Simulation summary

## FeAsO4 (No. 5), neutral As self-interstitial (As_{i}), 24-atom cell, from the pure elements
PBEsol results
remark: doubtful
E_form: 1.30 eV